First-principles data

* Sr4Cu4Sc3AlN4 (space group I4mm): SevenNet-0 (machine-learned potential) E_f -0.52 eV per atom
* Ge2NiPd2V (space group No. 11): r²SCAN E_f -0.32 eV per atom
* Pb2SSnTe2 (space group No. 164): LDA (remark: doubtful: it includes the strain energy of another functional's geometry) E_f -0.40 eV per atom
* Cd5HgO6 (space group No. 12): SevenNet-0+D3(BJ) (machine-learned potential) E_f -0.97 eV per atom
* Hf8Sn (space group No. 139): HSE06 (remark: doubtful: it includes the strain energy of another functional's geometry) E_f -0.09 eV per atom
* V4Au2CN (space group P-3m1): HSE06 (remark: doubtful: it includes the strain energy of another functional's geometry) E_f -0.57 eV per atom
* HHoO (space group No. 216): r²SCAN E_f -2.54 eV per atom
* Pt2Co5Rh3Ni6 (space group C2): SevenNet-0 (machine-learned potential) E_f 0.03 eV per atom
* ordered AgAl0.25Ga0.75Te2 (space group No. 1): GGA-PBEsol E_f -0.20 eV per atom
* IrPtRu4W2 (space group No. 38): MACE-MPA-0 (machine-learned potential) E_f -0.21 eV per atom
* YI3 (space group R-3), sheet, 1 layer: r2SCAN+rVV10 (remark: doubtful: it includes the strain energy of another functional's geometry) E_f -1.86 eV per atom
* Cu8P8PrY3 (space group No. 107): r²SCAN (remark: doubtful: it includes the strain energy of another functional's geometry) E_f -0.72 eV per atom